DFT results

monoclinic (P21/c) HfO2 with Al on 3.12% of the cation sites and H on 1.56% of the anion sites, stress-free, one quasi-random Hf31AlO63H cell by r2SCAN+rVV10 (remark: not checked against measurements) → mean optical permittivity 4.54
polar o-ZrO2 with 12.5% of the cations replaced by Al and 3.12% of the O sites left vacant as compensation, (001) film, ε_xx = ε_yy = +2%, single SQS cell (Zr28Al4O62) by r2SCAN+rVV10 (remark: not checked against measurements; the polar phase is strongly distorted; a more distorted form of the stress-free polar phase is lower) → mean optical permittivity 4.75
tetragonal (P42/nmc) HfO2 with Y on 6.25% of the cation sites and compensating vacancies on 1.56% of the O sites, with the dopants filling adjacent cation planes in turn, normal to the polar phase's b axis, stress-free, Hf30Y2O63 cell by DFT-PBEsol (remark: not checked against measurements; the tetragonal cell is distorted, and is tetragonal only on average; the cell is held, and may deform if free; the atoms moved further after the cell was relaxed, which leaves some stress) → mean optical permittivity 5.09
polar Pca2₁ ZrO2 with cation-site V and anion-site N fractions of 3.12% and 1.56% respectively, no applied stress, one SQS realization with cell contents Zr31VO63N by DFT-r2SCAN (remark: not checked against measurements) → mean optical permittivity 5.12
tetragonal (P42/nmc) HfO2 with Mg on 3.12% of the cation sites, compensating vacancies on 1.56% of the O sites and uncompensated vacancies on 1.56% of the O sites, stress-free, one quasi-random Hf31MgO62 cell by DFT-HSE06 (remark: not checked against measurements; the tetragonal cell is distorted, and is tetragonal only on average; the cell is held, and may deform if free) → mean optical permittivity 4.53
Sr/W co-doped tetragonal Hf0.5Zr0.5O2 (P42/nmc) with 3.12% Sr and 3.12% W on the cation sites, no applied stress, one SQS realization with cell contents Hf15Zr15SrWO64 by DFT-HSE06 (remark: not checked against measurements; the tetragonal cell is distorted, and is tetragonal only on average) → mean optical permittivity 4.56
polar orthorhombic HfO2 (Pca2₁) with C on 1.56% of anion sites, charge-compensated by vacancies on 1.56% of O sites, Hf32CO62 periodic cell, no epitaxial constraint, relaxed lattice by DFT (LDA) (remark: not checked against measurements) → mean optical permittivity 5.31
Y/Mo co-doped tetragonal Hf0.5Zr0.5O2 (P42/nmc) with 12.5% Y and 6.25% Mo on the cation sites, no applied stress, one SQS realization with cell contents Hf13Zr13Y4Mo2O64 by DFT-HSE06 (remark: not checked against measurements; the tetragonal cell is distorted, and is tetragonal only on average) → mean optical permittivity 4.57
charge-compensated Y-doped tetragonal ZrO2 (P42/nmc) with Y on 12.5% of cation sites and vacancies on 3.12% of O sites, epitaxial constraint: polar phase (001), biaxial strain 0%, orientation of lowest energy for this phase, 1 SQS, Zr28Y4O62 by DFT (LDA) (remark: not checked against measurements) → mean optical permittivity 5.37
La/V co-doped tetragonal HfO2 (P42/nmc) with 9.38% La and 9.38% V on the cation sites, no applied stress, one SQS realization with cell contents Hf26La3V3O64 by DFT-HSE06 (remark: not checked against measurements; the tetragonal cell is distorted, and is tetragonal only on average) → mean optical permittivity 4.50
Al/Ta co-doped tetragonal Hf0.5Zr0.5O2 (P42/nmc) with 6.25% Al and 6.25% Ta on the cation sites, epitaxial constraint: polar phase (001), biaxial strain 0%, orientation of lowest energy for this phase, 1 SQS, Hf14Zr14Al2Ta2O64 by r2SCAN+rVV10 (remark: not checked against measurements; the tetragonal cell is distorted, and is tetragonal only on average) → mean optical permittivity 4.83
HfO2 in the monoclinic P21/c phase, La substituting on 12.5% of cation sites and F on 6.25% of anion sites, no applied stress, one SQS realization with cell contents Hf28La4O60F4 by r2SCAN+rVV10 (remark: not checked against measurements) → mean optical permittivity 4.41